First-principles data

When MoNbS₆V (space group Cm, #8) is calculated with r²SCAN+D3(BJ), the formation energy is -1.14 eV per atom.
When antifluorite dipotassium hexabromorhenate (space group Fm3̄m, #225) is calculated with DFT-r2SCAN (remark: not the ground state), the net magnetic moment is 0.33 μB per atom.